DFT results

Within DFT (PBE), CeMgCo4 [F-43m] is found to have a maximum local magnetic moment of 1.20 μB, a saturation magnetization of 0.51 T and an abs((N_↑ − N_↓)/(N_↑ + N_↓)) at E_F of 76 %.
Within HSEsol, rubidium tetrachloropalladate (Rb2PdCl4) [P4/mmm] is found to have a volume of 31.9 A^3/atom.
Within DFT (PBE), RuRh2Pd5 [P4/mmm] is found to have a mass density of 11.78 g cm⁻³, a ΔE vs. competing phases of 5 meV atom⁻¹, a cohesion energy of 4.59 eV atom⁻¹ and a Fermi-level density of states of 1.61 per eV per atom.
Within PBEsol+DMFT at 600 K with a fixed double counting, YCrFeGe2 [I-4m2] (double counting: fixed, kelvin: 600) is found to have a magnetic-ion contribution to the states at the poorer edge of the DMFT gap (0 if there is no gap or a wide band sets it) of 0.0 %.
TiPO3F3 [R3] was studied in r2SCAN+rVV10, where its mass density equals 2.40 g cm⁻³, its ΔE vs. competing phases equals 28 meV atom⁻¹ and its cohesion energy equals 5.51 eV atom⁻¹.
Within r2SCAN meta-GGA, KHgBO3 [P21/m] is found to have a net spin moment of 0.00 μ_B/atom.
Within r2SCAN meta-GGA, K2BaSiO4 [I4/mcm] is found to have a volume of 16.7 A^3/atom.
rubidium tetrafluoroferrate(III) (RbFeF4) [P4/mbm] (transition: Néel) was studied in PBE+U linear response, where its Weiss temperature from linear-response exchange parameters equals -365 K, its magnon bandwidth from linear-response theory equals 41 meV and its spin-wave velocity (linear response) equals 16.7 km s⁻¹.
ordered K0.5Na0.5LaO2 [I-4m2] was studied in r2SCAN meta-GGA, where its net spin moment equals 0.00 μ_B/atom.
Ta4B5C [Cmcm] was studied in r2SCAN meta-GGA, where its mass density equals 13.17 g cm⁻³, its ΔE vs. competing phases equals 29 meV atom⁻¹, its cohesion energy equals 7.77 eV atom⁻¹ and its Fermi-level density of states equals 0.25 per eV per atom.
Gd3MgAu4 [Im-3m] was studied in r2SCAN+rVV10, where its mass density equals 12.09 g cm⁻³, its ΔE vs. competing phases equals 73 meV atom⁻¹, its cohesion energy equals 4.47 eV atom⁻¹ and its Fermi-level density of states equals 0.60 per eV per atom.
Within HSEsol, Sr3BiO3Br3 [Cm] is found to have a formation energy from the elements of -2.17 eV atom⁻¹.
shcherbinaite (vanadium(V) oxide) was studied in an optimally tuned hybrid (PBE-based), where its min. direct gap minus E_g (optimally tuned hybrid DFT) equals 0.36 eV, its tuned amount of Fock exchange in the short range equals 19.0 % and its second central moment of the Wannier function used in the tuning procedure equals 1.07 Å².
Within r2SCAN meta-GGA, MgRh2In [Fm-3m] is found to have a volume of 15.6 A^3/atom.
Within HSE06 hybrid DFT, CsPb2Br5 [Cmmm] is found to have a calculated minimum direct energy gap of 2.58 eV.
Within r2SCAN meta-GGA, Cs2KP [P63/mmc] is found to have a volume of 41.9 A^3/atom.